Crystal; Case; Theory; Remark; Surface excess stress parallel to the cell edge of length 5.06 Å (positive values indicate tension) [N/m]; Surface stress ⊥ 5.06 Å cell edge (+ tensile, − compressive) [N/m]; abs. shear surface stress (along the 5.06 Å cell axis) [N/m]
a free-standing (001) film of 6 cation layers cut from polar orthorhombic (Pca21) ZrO2; polar axis c, with 2 H2O taken up on each face and 1 × (H⁺ taken off on the positive face and H⁺ added on the negative face) per 27 Å² cell; r²SCAN+rVV10; not checked against measurements; 0.16; -1.12; 1.02